crystal, system, method, remark, result
Sc2O3 glass, "F substituting for O, average over sites, Fermi level at the valence band maximum, referenced to the F2 and O2 molecules", r2SCAN meta-GGA, the same calculation in HSE06 failed its lab check; a learned potential made the glass, formation energy (charge +1) -2.92 eV; formation energy (charge 0) 0.99 eV; formation energy (charge -1) 5.07 eV
ZrO2 glass, "Mo substituting for Zr, averaged across sites, EF - E_VBM = 0 eV, reservoirs: bcc Mo metal and ω-Zr metal", r2SCAN meta-GGA, the same calculation in HSE06 failed its lab check; a learned potential made the glass, formation energy (charge +2) 1.65 eV; formation energy (charge +1) 3.43 eV; formation energy (charge 0) 5.75 eV; formation energy (charge -1) 8.72 eV
amorphous InGaZnO4, "N on O's site, mean over sites, Fermi level at the valence band's top, against N2 molecules and O2 molecules", HSE06 hybrid DFT, this method failed its lab check; a learned potential made the glass, formation energy (charge +1) 2.85 eV; formation energy (charge 0) 4.66 eV; formation energy (charge -1) 6.35 eV
Al2MgO4 glass, "C substituting for O, averaged over sites, EF = E_VBM, chemical potentials from graphite and the O2 molecule", r2SCAN meta-GGA, the same calculation in HSE06 failed its lab check; a learned potential made the glass, formation energy (charge +2) 5.30 eV; formation energy (charge +1) 6.93 eV; formation energy (charge 0) 9.02 eV; formation energy (charge -1) 11.28 eV; formation energy (charge -2) 14.49 eV
amorphous ZnSnO3, "F on O's site, mean over sites, Fermi level at the valence band's top, against F2 molecules and O2 molecules", HSE06 hybrid DFT, this method failed its lab check; a learned potential made the glass, formation energy (charge +1) -3.26 eV
Al2SiO5 glass, "N interstitial, site-averaged, electron reservoir at the VBM and atomic reservoir of N2 molecules", r2SCAN meta-GGA, the same calculation in HSE06 failed its lab check; a learned potential made the glass, formation energy (charge +1) 2.69 eV; formation energy (charge 0) 3.66 eV; formation energy (charge -1) 5.75 eV; formation energy (charge -2) 8.08 eV
Al2HfO5 glass, "B interstitial, site-averaged, EF at the VBM, referenced to α-rhombohedral B", r2SCAN meta-GGA, the same calculation in HSE06 failed its lab check; a learned potential made the glass, formation energy (charge +3) -7.00 eV; formation energy (charge +2) -3.54 eV; formation energy (charge +1) -0.95 eV
amorphous HfO2, "Nb on Hf's site, mean over sites, Fermi level at the valence band's top, against bcc Nb and hcp Hf", r2SCAN meta-GGA, the same calculation in HSE06 failed its lab check; a learned potential made the glass, formation energy (charge +1) 0.29 eV; formation energy (charge 0) 3.35 eV; formation energy (charge -1) 7.09 eV